{"formula": "rhodium iridium sulfide RhIr3S6", "sg": "R3", "xc": "a learned potential, on a structure that the potential relaxed and DFT didn't", "volume by a learned potential, on a structure that it relaxed and DFT didn't [Å³ per atom]": 16.04, "formation energy by a learned potential, on a structure that it relaxed and DFT didn't [eV per atom]": -0.490, "energy above rivals by a learned potential, on a structure that it relaxed and DFT didn't [meV per atom]": 14}
{"formula": "Cs5TbAu2 intermetallic", "sg": "P4/nmm", "xc": "a learned potential, on a structure that the potential relaxed and DFT didn't", "volume by a learned potential, on a structure that it relaxed and DFT didn't [Å³ per atom]": 71.65, "formation energy by a learned potential, on a structure that it relaxed and DFT didn't [eV per atom]": -0.166, "energy above rivals by a learned potential, on a structure that it relaxed and DFT didn't [meV per atom]": 127}
{"formula": "rubidium lithium oxide RbLi5O3", "sg": "P-6", "xc": "a learned potential, on a structure that the potential relaxed and DFT didn't", "volume by a learned potential, on a structure that it relaxed and DFT didn't [Å³ per atom]": 10.75, "formation energy by a learned potential, on a structure that it relaxed and DFT didn't [eV per atom]": -1.778, "energy above rivals by a learned potential, on a structure that it relaxed and DFT didn't [meV per atom]": 150}
{"formula": "KFeI4", "sg": "P4/nbm", "xc": "a learned potential, on a structure that the potential relaxed and DFT didn't", "volume by a learned potential, on a structure that it relaxed and DFT didn't [Å³ per atom]": 40.82, "formation energy by a learned potential, on a structure that it relaxed and DFT didn't [eV per atom]": -0.757, "energy above rivals by a learned potential, on a structure that it relaxed and DFT didn't [meV per atom]": 33}
{"formula": "B2Be2CaO6", "sg": "C2", "xc": "a learned potential, on a structure that the potential relaxed and DFT didn't", "volume by a learned potential, on a structure that it relaxed and DFT didn't [Å³ per atom]": 8.26, "formation energy by a learned potential, on a structure that it relaxed and DFT didn't [eV per atom]": -2.970, "energy above rivals by a learned potential, on a structure that it relaxed and DFT didn't [meV per atom]": 128}
{"formula": "lithium cobalt germanide LiCo3Ge4", "sg": "R3", "xc": "a learned potential, on a structure that the potential relaxed and DFT didn't", "volume by a learned potential, on a structure that it relaxed and DFT didn't [Å³ per atom]": 12.52, "formation energy by a learned potential, on a structure that it relaxed and DFT didn't [eV per atom]": -0.157, "energy above rivals by a learned potential, on a structure that it relaxed and DFT didn't [meV per atom]": 103}
{"formula": "yttrium palladium germanide Y2Pd6Ge", "sg": "Fm-3m", "xc": "a learned potential, on a structure that the potential relaxed and DFT didn't", "volume by a learned potential, on a structure that it relaxed and DFT didn't [Å³ per atom]": 17.68, "formation energy by a learned potential, on a structure that it relaxed and DFT didn't [eV per atom]": -0.843, "energy above rivals by a learned potential, on a structure that it relaxed and DFT didn't [meV per atom]": 69}
{"formula": "Li3AsF6", "sg": "C2/m", "xc": "a learned potential, on a structure that the potential relaxed and DFT didn't", "volume by a learned potential, on a structure that it relaxed and DFT didn't [Å³ per atom]": 11.30, "formation energy by a learned potential, on a structure that it relaxed and DFT didn't [eV per atom]": -2.789, "energy above rivals by a learned potential, on a structure that it relaxed and DFT didn't [meV per atom]": 44}
{"formula": "lithium nitride Li14N5", "sg": "R-3m", "xc": "a learned potential, on a structure that the potential relaxed and DFT didn't", "volume by a learned potential, on a structure that it relaxed and DFT didn't [Å³ per atom]": 8.68, "formation energy by a learned potential, on a structure that it relaxed and DFT didn't [eV per atom]": -0.386, "energy above rivals by a learned potential, on a structure that it relaxed and DFT didn't [meV per atom]": 55}
{"formula": "CsLa2Cl7", "sg": "Cmcm", "xc": "a learned potential, on a structure that the potential relaxed and DFT didn't", "volume by a learned potential, on a structure that it relaxed and DFT didn't [Å³ per atom]": 29.48, "formation energy by a learned potential, on a structure that it relaxed and DFT didn't [eV per atom]": -2.686, "energy above rivals by a learned potential, on a structure that it relaxed and DFT didn't [meV per atom]": 37}
{"formula": "La3NS3", "sg": "Pnma", "xc": "a learned potential, on a structure that the potential relaxed and DFT didn't", "volume by a learned potential, on a structure that it relaxed and DFT didn't [Å³ per atom]": 23.59, "formation energy by a learned potential, on a structure that it relaxed and DFT didn't [eV per atom]": -2.295, "energy above rivals by a learned potential, on a structure that it relaxed and DFT didn't [meV per atom]": -20}
{"formula": "rubidium aluminum silicide RbAlSi", "sg": "C2/m", "xc": "a learned potential, on a structure that the potential relaxed and DFT didn't", "volume by a learned potential, on a structure that it relaxed and DFT didn't [Å³ per atom]": 30.43, "formation energy by a learned potential, on a structure that it relaxed and DFT didn't [eV per atom]": 0.053, "energy above rivals by a learned potential, on a structure that it relaxed and DFT didn't [meV per atom]": 144}
{"formula": "TcAl intermetallic", "sg": "Pm-3m", "xc": "a learned potential, on a structure that the potential relaxed and DFT didn't", "volume by a learned potential, on a structure that it relaxed and DFT didn't [Å³ per atom]": 13.89, "formation energy by a learned potential, on a structure that it relaxed and DFT didn't [eV per atom]": -0.229, "energy above rivals by a learned potential, on a structure that it relaxed and DFT didn't [meV per atom]": 205}
{"formula": "Si7B48As12S8", "sg": "C2", "xc": "a learned potential, on a structure that the potential relaxed and DFT didn't", "volume by a learned potential, on a structure that it relaxed and DFT didn't [Å³ per atom]": 12.64, "formation energy by a learned potential, on a structure that it relaxed and DFT didn't [eV per atom]": -0.226, "energy above rivals by a learned potential, on a structure that it relaxed and DFT didn't [meV per atom]": 64}
{"formula": "cerium tungsten oxide Ce2W9O28", "sg": "I4/mmm", "xc": "a learned potential, on a structure that the potential relaxed and DFT didn't", "volume by a learned potential, on a structure that it relaxed and DFT didn't [Å³ per atom]": 13.21, "formation energy by a learned potential, on a structure that it relaxed and DFT didn't [eV per atom]": -2.403, "energy above rivals by a learned potential, on a structure that it relaxed and DFT didn't [meV per atom]": 53}
{"formula": "strontium yttrium titanium oxide SrY2TiO6", "sg": "Cmc21", "xc": "a learned potential, on a structure that the potential relaxed and DFT didn't", "volume by a learned potential, on a structure that it relaxed and DFT didn't [Å³ per atom]": 14.40, "formation energy by a learned potential, on a structure that it relaxed and DFT didn't [eV per atom]": -3.614, "energy above rivals by a learned potential, on a structure that it relaxed and DFT didn't [meV per atom]": 117}
{"formula": "silver barium oxide AgBa2O3", "sg": "Cmcm", "xc": "a learned potential, on a structure that the potential relaxed and DFT didn't", "volume by a learned potential, on a structure that it relaxed and DFT didn't [Å³ per atom]": 21.50, "formation energy by a learned potential, on a structure that it relaxed and DFT didn't [eV per atom]": -1.863, "energy above rivals by a learned potential, on a structure that it relaxed and DFT didn't [meV per atom]": 208}
{"formula": "silver molybdenum iodide Ag2MoI6", "sg": "P1", "xc": "a learned potential, on a structure that the potential relaxed and DFT didn't", "volume by a learned potential, on a structure that it relaxed and DFT didn't [Å³ per atom]": 36.12, "formation energy by a learned potential, on a structure that it relaxed and DFT didn't [eV per atom]": -0.222, "energy above rivals by a learned potential, on a structure that it relaxed and DFT didn't [meV per atom]": 56}
{"formula": "CoWO5H2", "sg": "C2/m", "xc": "a learned potential, on a structure that the potential relaxed and DFT didn't", "volume by a learned potential, on a structure that it relaxed and DFT didn't [Å³ per atom]": 11.01, "formation energy by a learned potential, on a structure that it relaxed and DFT didn't [eV per atom]": -1.658, "energy above rivals by a learned potential, on a structure that it relaxed and DFT didn't [meV per atom]": 44}
{"formula": "cesium cobalt oxide Cs2Co2O5", "sg": "P21/c", "xc": "a learned potential, on a structure that the potential relaxed and DFT didn't", "volume by a learned potential, on a structure that it relaxed and DFT didn't [Å³ per atom]": 22.42, "formation energy by a learned potential, on a structure that it relaxed and DFT didn't [eV per atom]": -1.194, "energy above rivals by a learned potential, on a structure that it relaxed and DFT didn't [meV per atom]": 195}
{"formula": "ordered SmMg3.25Cd0.75Pd", "sg": "Cmmm", "xc": "a learned potential, on a structure that the potential relaxed and DFT didn't", "volume by a learned potential, on a structure that it relaxed and DFT didn't [Å³ per atom]": 22.08, "formation energy by a learned potential, on a structure that it relaxed and DFT didn't [eV per atom]": -0.356, "energy above rivals by a learned potential, on a structure that it relaxed and DFT didn't [meV per atom]": 44}
{"formula": "FLi5O2", "sg": "P3m1", "xc": "a learned potential, on a structure that the potential relaxed and DFT didn't", "volume by a learned potential, on a structure that it relaxed and DFT didn't [Å³ per atom]": 8.57, "formation energy by a learned potential, on a structure that it relaxed and DFT didn't [eV per atom]": -2.329, "energy above rivals by a learned potential, on a structure that it relaxed and DFT didn't [meV per atom]": 45}
{"formula": "Na6Si2O7", "sg": "P1", "xc": "a learned potential, on a structure that the potential relaxed and DFT didn't", "volume by a learned potential, on a structure that it relaxed and DFT didn't [Å³ per atom]": 12.58, "formation energy by a learned potential, on a structure that it relaxed and DFT didn't [eV per atom]": -2.440, "energy above rivals by a learned potential, on a structure that it relaxed and DFT didn't [meV per atom]": 59, "experiment": "Na6Si2O7 (phase not stated): formation enthalpy = -3632 kJ/mol (298 K)"}
{"formula": "sodium titanium ruthenium oxide NaTiRuO4", "sg": "P-1", "xc": "a learned potential, on a structure that the potential relaxed and DFT didn't", "volume by a learned potential, on a structure that it relaxed and DFT didn't [Å³ per atom]": 12.00, "formation energy by a learned potential, on a structure that it relaxed and DFT didn't [eV per atom]": -2.143, "energy above rivals by a learned potential, on a structure that it relaxed and DFT didn't [meV per atom]": 61}